Nd1 O2 Te1 Tm1(105) slab (space group I4mm) / DFT (r2SCAN) (remark: may be polar) / specific surface energy: 0.9 J m⁻²
Hf3 O8 Zr1(1-11) slab (space group P1), a different cut / DFT (r2SCAN) (remark: may be polar) / specific surface energy: 1.6 J m⁻²
Ba1 Lu2 O4(410) slab (space group Pnma) / DFT (r2SCAN) / specific surface energy: 1.2 J m⁻²
CuGaTe2 (space group Pna21), (110) surface / r²SCAN+rVV10 / specific surface energy: 0.5 J m⁻²
P3 Ti4(100) slab (space group I-43d) / DFT (r2SCAN) / specific surface energy: 1.6 J m⁻²
Al5 Zn1 Zr8(011) slab (space group Cmmm) / DFT (r2SCAN) / specific surface energy: 2.0 J m⁻²
B2 Ir2 La1(111) slab (space group Fddd) / DFT (r2SCAN) / specific surface energy: 1.4 J m⁻²
triniobium germanide (Nb$_{3}$Ge) (space group P4$_{2}$/n), (130) face / DFT (r2SCAN) / specific surface energy: 2.2 J m⁻²